Computed values

- hexagonal Ge3Hf3N8 (P-6, No. 174): HSE06@PBE theoretical smallest direct gap 2.909 eV
- zinc-blende BeTe: GW (G0W0@PBEsol) theoretical smallest direct gap 4.656 eV [experiment: smallest direct gap 4.2 eV]
- monoclinic TiGeSiO6 (P2, No. 3), (001) in-plane biaxial strain of -2%: DFT (r2SCAN) theoretical smallest direct gap 4.843 eV
- cubic BaCl2, +1.5% [001] uniaxial strain, lateral dimensions fixed: PBE+D3(BJ) theoretical smallest direct gap 5.859 eV